Computed values

Task: estimate the r2SCAN result for Li$_{8}$Ta$_{7}$MoO$_{24}$ [Cm] (remark: the magnetic order is undecided).
Answer: largest atomic moment 0.44 μB, magnetisation 0.03 T and lead of parallel spins over the best other order 0.0 meV per magnetic atom

Q: What does r2SCAN+rVV10 give for CdUF6 [Fm-3m] (remark: the magnetic order is undecided)?
A: The largest atomic moment is 1.66 μB, the magnetisation is 0.14 T and the lead of parallel spins over the best other order is 0.0 meV per magnetic atom.

Task: estimate the r2SCAN result for FeCo6Al5 [P4/mmm].
Answer: largest atomic moment 3.04 μB, magnetisation 0.00 T, size of the spin polarisation at Fermi level 0.00 % and lead of parallel spins over the best other order -6 meV per magnetic atom

Q: What does r2SCAN give for SrAgHf$_{7}$O$_{16}$ [P1] (remark: the magnetic order is undecided)?
A: The largest atomic moment is 0.38 μB, the magnetisation is 0.04 T and the lead of parallel spins over the best other order is 0.0 meV per magnetic atom.

Q: What does r2SCAN give for NaCa$_{3}$RuO$_{6}$ [R$\bar{3}$c]?
A: The largest atomic moment is 1.55 μB, the magnetisation is 0.00 T and the lead of parallel spins over the best other order is -30 meV per magnetic atom.

Task: estimate the r2SCAN result for Ag$_{8}$IrV$_{7}$F$_{48}$ [P$\bar{1}$] (remark: the magnetic order is undecided).
Answer: largest atomic moment 0.82 μB, magnetisation 0.03 T and lead of parallel spins over the best other order 0.0 meV per magnetic atom

Task: estimate the r2SCAN result for Ti$_{5}$Zn$_{2}$Al [I4/mmm] (remark: the magnetic order is undecided).
Answer: largest atomic moment 0.57 μB, magnetisation 0.21 T and size of the spin polarisation at Fermi level 1 %

Task: estimate the r2SCAN result for La$_{7}$MgInAl$_{7}$O$_{24}$ [P1] (remark: the magnetic order is undecided).
Answer: largest atomic moment 0.14 μB, magnetisation 0.03 T and size of the spin polarisation at Fermi level 77 %

Task: estimate the r2SCAN+U result for BiIn$_{11}$W$_{12}$O$_{48}$ [Cmmm] (remark: the magnetic order is undecided).
Answer: largest atomic moment 0.45 μB, magnetisation 0.16 T and lead of parallel spins over the best other order 0.0 meV per magnetic atom

Task: estimate the r2SCAN result for U$_{3}$Co$_{2}$Si$_{7}$ [Cmmm].
Answer: largest atomic moment 2.16 μB, magnetisation 0.00 T, size of the spin polarisation at Fermi level 0.00 % and lead of parallel spins over the best other order -47 meV per magnetic atom

Q: What does r2SCAN give for ZrTiGe [I4/mmm]?
A: The largest atomic moment is 0.76 μB, the magnetisation is 0.00 T, the size of the spin polarisation at Fermi level is 0.00 % and the lead of parallel spins over the best other order is -9.7 meV per magnetic atom.

Task: estimate the r2SCAN result for Ir7MoN16 [P1] (remark: the magnetic order is undecided).
Answer: largest atomic moment 0.66 μB, magnetisation 0.06 T and lead of parallel spins over the best other order 1 meV per magnetic atom